Task: estimate the r2SCAN result for BaGa2O3S (Imm2) (at 300 K).
Answer: cubic forces at classical thermal displacements percent of harmonic 18, four phonon percent of heat carrying phonons scattering 18 and tunnelling percent of conductivity 20

Q: What does r2SCAN give for Ba3Hf2O7 (I4/mmm) (600 K)?
A: The cubic forces at classical thermal displacements percent of harmonic is 20, the four phonon percent of heat carrying phonons scattering is 23 and the tunnelling percent of conductivity is 23.

Task: estimate the r2SCAN result for AgScSe2 (P212121) (300 K).
Answer: cubic forces at classical thermal displacements percent of harmonic 23, four phonon percent of heat carrying phonons scattering 15 and tunnelling percent of conductivity 41

Task: estimate the r2SCAN result for ordered Ga0.75Al0.25P (I-42m) (600 K).
Answer: cubic forces at classical thermal displacements percent of harmonic 22, four phonon percent of heat carrying phonons scattering 14 and tunnelling percent of conductivity 1